RPBE ΔSCF on r2SCAN+rVV10 geometries run on Ru(0001)-(2×2) with 0.25 ML of O in hcp sites, surface Ru atom (bonded to O and 9 Ru, and to I of the adsorbate; 1.1 Å below the adsorbate-free surface's top heavy atom; one of 3 alike) beside intact adsorbed TiI4, coverage 0.99 per nm² (remark: its lab check passed, but had no case like this; partly dissociated, with a bond stretched by over 18%; at best metastable, as a reacted form is lower; a bond of the surface opens) finished: Ru 3d5/2 core-level binding energy relative to EF (calibrated against one experimental peak) = 280.11 eV, EB(Ru 3d5/2) − EB(substrate Ru 3d5/2) = 0.12 eV
r2SCAN ΔSCF on r2SCAN+rVV10 geometries run on clean RuAl(110) slab, surface Ru atom (bonded to 6 Al and 4 Ru, and to O of the adsorbate; level with the adsorbate-free surface's top heavy atom) beside intact adsorbed HCOOH, coverage 1.00 per nm² (remark: its lab check passed, but had no case like this; its calibration, in a metal, may not carry over; at best metastable, as a reacted form is lower) finished: Ru 3d5/2 core-level binding energy relative to EF (calibrated against one experimental peak) = 278.66 eV